| crystal | space group | case | functional | remark | result |
|---|---|---|---|---|---|
| corundum (Al₂O₃) | - | P(O), charge -1, no free-carrier scattering, 1e20 defects/cm³ | HSE06 (partly with r2SCAN force constants) + T-matrix and Boltzmann transport | the same calculation in r2SCAN missed its lab check on dopants that give free carriers; the defect's scattering is probably a little low | 300 K lattice thermal conductivity k_⊥c 27.4 W/m·K; lattice thermal conductivity along the c axis at 300 K 28.3 W/m·K |
| 3C-SiC | F-43m | Na on Si's site, neutral, 3 unpaired electrons | PBEsol (partly with r2SCAN force constants) + T-matrix and Boltzmann transport | the same calculation in r2SCAN missed its lab check; leaves out scattering by the defect's spin or reorientation; may not be converged in the phonon mesh; the change in the bonds probably reaches beyond the atoms calculated; from a small supercell, whose images affect the defect strongly | lattice thermal conductivity at 300 K for a defect concentration of 1 × 10¹⁷ cm⁻³ 480 W/m·K; lattice thermal conductivity at 300 K for a defect concentration of 1 × 10¹⁸ cm⁻³ 461 W/m·K; κ_lat(300 K) at a defect concentration of 1×10¹⁹ cm⁻³ 372 W/m·K; k_ph (300 K, defect conc. 1e20 cm⁻³) 202 W/m·K |
| ZnInGaO₄ | R3m, no. 160 | La(Ga), ordered model, neutral, 1e20 defects/cm³, averaged over directions | PBEsol (partly with r2SCAN force constants) + T-matrix and Boltzmann transport | the same calculation in r2SCAN missed its lab check; the real, disordered material conducts heat much less well | LTC at 300 K with a 20 nm boundary MFP 4.57 W/m·K; LTC at 300 K with a 100 nm boundary MFP 7.33 W/m·K; LTC at 300 K with a 1000 nm boundary MFP 11.9 W/m·K |
| 2H-AlN | - | Hf(Al), charge +1, no free-carrier scattering, 1e20 defects/cm³, averaged over directions | r2SCAN + T-matrix and Boltzmann transport | this method missed its lab check on dopants that give free carriers; the defect's scattering is probably a little low | LTC at 300 K with the defect modelled solely by changes in interatomic force constants 230 W/m·K |
| β-Ga₂O₃ | - | Sb(Ga), octahedral Ga site, neutral, 1e20 defects/cm³, axes b < c < a | PBEsol (partly with r2SCAN force constants) + T-matrix and Boltzmann transport | the same calculation in r2SCAN missed its lab check | lattice thermal conductivity along the a axis at 300 K 9.31 W/m·K; κ_ph (∥ b, T = 300 K) 15.8 W/m·K; lattice thermal conductivity perpendicular to the ab plane at 300 K 12.4 W/m·K |
| C | Fd-3m | Hf on C's site, neutral, 1e20 defects/cm³ | PBEsol (partly with r2SCAN force constants) + T-matrix and Boltzmann transport | the same calculation in r2SCAN missed its lab check; from a small supercell, whose images affect the defect strongly | LTC at 300 K with a 20 nm boundary MFP 60.0 W/m·K; LTC at 300 K with a 100 nm boundary MFP 148 W/m·K; LTC at 300 K with a 1000 nm boundary MFP 246 W/m·K |
| wurtzite GaN | P6₃mc, no. 186 | Ca(Ga), charge -1, no free-carrier scattering, averaged over directions | r2SCAN + T-matrix and Boltzmann transport | this method missed its lab check on dopants that give free carriers; the defect's scattering is probably a little low | lattice thermal conductivity at 300 K for a defect concentration of 1 × 10¹⁷ cm⁻³ 240 W/m·K; lattice thermal conductivity at 300 K for a defect concentration of 1 × 10¹⁸ cm⁻³ 238 W/m·K; κ_lat(300 K) at a defect concentration of 1×10¹⁹ cm⁻³ 217 W/m·K; k_ph (300 K, defect conc. 1e20 cm⁻³) 133 W/m·K; κ_ph (T = 300 K, n_def = 1 × 10²¹ cm⁻³) 45.7 W/m·K |